adsorbate-free Mo (110) facet, surface Mo atom (bonded to 10 Mo, and to C of the adsorbate; level with the adsorbate-free surface's top heavy atom; one of 2 alike) beside intact adsorbed benzotriazole, adsorbed at a surface density of 0.89 × 10¹⁴ per cm² / PBEsol ΔSCF on r²SCAN+rVV10 geometries (remark: its lab check passed, but had no case like this) / Mo 3d5/2 XPS peak position on a Fermi-referenced binding-energy scale calibrated with one measured line: 227.63 eV / ΔBE(Mo 3d5/2) vs. the substrate peak: -0.27 eV